DFT results

r²SCAN on HSE06 geometries run on monoclinic ZrO2 (P21/c), La on Zr's site next to Nb on Zr's site, charge -1, spin 1/2, about C1 symmetry, nucleus: Zr with 7 O at 2.06 to 2.27 Å, 3.4 Å from the atom with the most spin (remark: not checked against measurements) finished: quadrupolar coupling constant of ⁹¹Zr = -23.3 MHz
r²SCAN on HSE06 geometries run on α-quartz SiO2 (P3_221, trigonal), lithium-zirconium pair (Li_i–Zr_Si), charge 0, spin 1/2, about C2 symmetry, nucleus: Zr with 4 O at 1.95 to 2.08 Å, part of the defect and with the most spin (remark: not checked against measurements) finished: quadrupolar coupling constant of ⁹¹Zr = -55.9 MHz